monoclinic lanthanum scandium indium oxide (La2ScInO6) (space group C2/m, monoclinic) was studied in HSE06, where its enthalpy of formation equals -3.12 eV atom⁻¹.

tetragonal intermetallic Fe2AgAl3 (space group P4/mmm, tetragonal) was studied in LDA (remark: doubtful: it includes the strain energy of another functional's geometry), where its enthalpy of formation equals -0.34 eV atom⁻¹.

Cu2ZnPbS4 (space group Ama2) was studied in r²SCAN, where its enthalpy of formation equals -0.48 eV atom⁻¹.

tetragonal Ge2Mg2STe3 (space group P4/mmm, tetragonal) was studied in r²SCAN, where its enthalpy of formation equals -0.54 eV atom⁻¹.

Within r²SCAN, tetragonal MgCd4S4Te (space group I-4m2, tetragonal) is found to have an enthalpy of formation of -0.89 eV atom⁻¹.

RhNi6Au (space group P4/mmm) was studied in optPBE-vdW (remark: doubtful: it includes the strain energy of another functional's geometry), where its enthalpy of formation equals 0.07 eV atom⁻¹.

Within r²SCAN, tetragonal intermetallic VMn3Pd12 (space group P4/mmm, tetragonal) is found to have an enthalpy of formation of -0.35 eV atom⁻¹.

PbSn2HgTe4 (space group Imma) (Imma order with 62% unlike pairs) was studied in r²SCAN, where its enthalpy of formation equals -0.26 eV atom⁻¹.

cubic samarium iridium boride (SmIr3B) (space group Pm-3m, cubic) was studied in SevenNet-l3i5 (machine-learned potential), where its enthalpy of formation equals -0.56 eV atom⁻¹.

trigonal magnesium cerium platinum phosphide (MgCePt2P2) (space group P-3m1, trigonal) was studied in LDA, where its enthalpy of formation equals -1.04 eV atom⁻¹.

trigonal copper zirconium fluoride (CuZrF6) (space group P-31c, trigonal) was studied in PBEsol, where its enthalpy of formation equals -2.85 eV atom⁻¹.

RuCu3Al8 (space group C222) was studied in LDA (remark: doubtful: it includes the strain energy of another functional's geometry), where its enthalpy of formation equals -0.25 eV atom⁻¹.

monoclinic zinc tin mercury selenide (ZnSn2HgSe4) (space group P2/m, monoclinic) was studied in r²SCAN (remark: doubtful: it includes the strain energy of another functional's geometry), where its enthalpy of formation equals -0.33 eV atom⁻¹.

Within MS-PBEl, tetragonal beryllium mercury tin arsenide (BeHgSn2As4) (space group I-4, tetragonal) (remark: doubtful: it includes the strain energy of another functional's geometry) is found to have an enthalpy of formation of -0.10 eV atom⁻¹.

Within r²SCAN+SOC, orthorhombic La2S2HF (space group Ama2, orthorhombic) (remark: doubtful: it includes the strain energy of another functional's geometry) is found to have an enthalpy of formation of -2.65 eV atom⁻¹.

Within r²SCAN, tetragonal intermetallic Ti2Pt2In (space group P4/mbm, tetragonal) is found to have an enthalpy of formation of -0.87 eV atom⁻¹.

Within PBEsol, Sc4O (space group Cmce) is found to have an enthalpy of formation of -1.22 eV atom⁻¹.

Within PBEsol, tetragonal magnesium zinc telluride (MgZn7Te8) (space group I-42m, tetragonal) is found to have an enthalpy of formation of -0.45 eV atom⁻¹.

Within PET-MAD-S 1.6 (machine-learned potential), TaSi3C2Ge2 (space group P-4m2) is found to have an enthalpy of formation of 0.12 eV atom⁻¹.

Within MACE-MPA-0 (machine-learned potential), hexagonal intermetallic LaGaBi2 (space group P6/mmm, hexagonal) is found to have an enthalpy of formation of -0.56 eV atom⁻¹.

Within r²SCAN, Pd12AuPb3 (space group P4/mmm) is found to have an enthalpy of formation of -0.23 eV atom⁻¹.

rhombohedral ZnIn4P4Se (space group R3m, rhombohedral) was studied in r²SCAN, where its enthalpy of formation equals -0.45 eV atom⁻¹.

tetragonal intermetallic Sc2FeAg (space group P4/mmm, tetragonal) was studied in RPA@PBEsol (remark: doubtful: it includes the strain energy of another functional's geometry), where its enthalpy of formation equals -0.18 eV atom⁻¹.

Within MACE-MPA-0 (machine-learned potential), orthorhombic zirconium chromium phosphide (ZrCrP) (space group Pnma, orthorhombic) is found to have an enthalpy of formation of -0.91 eV atom⁻¹.